a free-standing (101) film of 8 cation layers cut from polar orthorhombic (Pca21) ZrO2, polar axis c, with 1 × (O replaced by N on the positive face and H⁺ added on the negative face) per 37 Å² cell
functional: PBEsol on r2SCAN+rVV10 geometries
remark: not checked against measurements; the bare film is only metastable
energy change from the bare film (per pair of charges put on the faces, taking up NH3 and giving off H2O, negative if favorable): -0.088 eV

unsupported (100) nanosheet comprising 8 cationic layers of t-Hf0.5Zr0.5O2 (P42/nmc), cations ordered in alternating Hf and Zr planes, 1 NH3 added to each face of the 37 Å² surface cell, Miller indices for a 3.6 × 3.6 × 5.2 Å cell
functional: one-shot HSE06 on r2SCAN+rVV10 orbitals and geometries
remark: not checked against measurements; the bare film is only metastable; it may have no barrier to the lower form; only metastable
energy change from the bare film (per NH3 taken up, negative if favorable): -1.479 eV